{"compound": "Fe2Zr2Sc2Si3Ge", "space_group": "Cm", "method": "HSE12s", "density of states N(E) averaged over approximately EF ± 0.4 eV [states/eV per atom]": 0.452, "ScZrFeGe2–ScZrFeSi2 mixing energy (C2/m endmembers as reference) [meV atom⁻¹]": 18.30}
{"compound": "anatase titanium dioxide", "system": "Br_O defect, 1 in every 20 substituted", "method": "r2SCAN", "calculated largest energy gap near the Fermi level [eV]": 2.473, "calculated E_LUMO − E_HOMO [eV]": 0.000, "measured": "undoped TiO2 (anatase, I41/amd): band gap = 3.2 eV"}
{"compound": "(100) Ga2Rh2Y surface", "space_group": "P4/nmm", "system": "slab thickness = 4.2 Å", "method": "HISS", "work function [eV]": 4.11}
{"compound": "scandium oxychloride (ScOCl)", "space_group": "Pmmn", "system": "freestanding sheet, thickness of 3 layers", "method": "r²SCAN+rVV10", "ionization energy [eV]": 8.68}
{"compound": "Zr12HfMg3", "space_group": "P4/mmm", "system": "neutral Mg_Zr defect (site 5 of 5), 32-atom cell, chemical potentials of the pure elements", "method": "PET-OMat-S (machine-learned potential)", "E_form [eV]": 0.39}
{"compound": "Na2PtSe2", "space_group": "Cmc21", "system": "(100) surface, 7.4 Å film", "method": "PBEsol", "conduction band minimum below the vacuum level [eV]": 3.28}
{"compound": "IrRuHfSc", "space_group": "Imm2", "method": "HSE06", "atomic volume [Å3/atom]": 16.7}
{"compound": "Ca8Sr3Ba3", "space_group": "P-1", "method": "r2SCAN", "unit-cell edge length a [Å]": 5.859, "unit-cell parameter b [Å]": 11.01, "c-axis lattice parameter [Å]": 12.45}
{"compound": "Ir2Ti3Si3", "space_group": "Cmcm", "system": "Cu_Ir defect, 1 in every 12 substituted", "method": "r2SCAN", "energy of substitution [eV]": 1.37}
{"compound": "SnLiS2", "space_group": "R-3m", "method": "r2SCAN", "unit-cell edge length a [Å]": 3.786, "c-axis lattice parameter [Å]": 18.80}
{"compound": "Ag4Mg6Ba", "space_group": "P-6m2", "system": "Al_Mg defect (11-fold site), 1 in every 18 substituted", "method": "r2SCAN", "density of states N(E) averaged over approximately EF ± 0.4 eV [states/eV per atom]": 0.499}
{"compound": "Sn3Br2I4", "space_group": "P-3m1", "method": "BEEF-vdW", "calculated largest energy gap near the Fermi level [eV]": 1.768, "calculated E_LUMO − E_HOMO [eV]": 1.768}